Simulation summary

Sr2BiVO6 in Cmc21 by DFT-r2SCAN -> r2SCAN band gap without spin-orbit coupling 3.35 eV